* tetragonal Ga5Mg2 (space group #139): DFT (r2SCAN) logarithmic mean energy of the phonons that couple in r2SCAN 13.8 meV, product of λ and the phonons' mean square energy in r2SCAN 112 meV²
* CaLaCoNbO6 (space group Pc): hybrid DFT (HSE06) net moment 0.0 μB per atom
* rhombohedral SnZrO3 (space group #148): strained cells' stresses (r2SCAN) longitudinal modulus, as AMSET was given it 56 GPa
* ZnAl2 (space group P-3m1), (10-10) surface: DFT (r2SCAN) surface energy 0.9 J/m²
* monoclinic AuLaO2 (space group #11): DFT (r2SCAN) volume 19 Å³ per atom
* orthorhombic palladium disulfide (space group #61): HSE06, on the structure from r2SCAN+rVV10, of the electrons alone, at long wavelengths birefringence in HSE06 1.169, refractive index in HSE06 3.113
* Th6Mn23-type Fe23Y6: r2SCAN, with independent particles film's extinction coefficient k at 248 nm 2.09, film's refractive index n at 248 nm 1.48
* scheelite-type yttrium arsenate: DFT (r2SCAN) density 5.41 g/cm³, energy above competing phases 7 meV/atom, cohesive energy 5.67 eV/atom [lab value: YAsO4 (chernovite, I41/amd): density 4.87 g/cm³]
* rhombohedral MnMgSe2 (space group #166): DFT (r2SCAN) net moment 0.0 μB per atom
* orthorhombic Sc4C2As (space group #63): DFT (r2SCAN) shear modulus 82 GPa, Young's modulus 200 GPa
* gamma-molybdenum monocarbide (space group #187): phonons alone in r2SCAN, at 300 K mean free path of electrons at 300 K in r2SCAN, with any correction for spin-orbit coupling 22.5 nm, phonon-limited resistivity at 300 K in r2SCAN, with any correction for spin-orbit coupling 8.43 μΩ cm
* orthorhombic Sn4Zr3Sb2 (space group #21): DFT (r2SCAN) density 8.04 g/cm³, energy above competing phases 20 meV/atom, cohesive energy 4.40 eV/atom, states at Fermi level 0.30 per eV per atom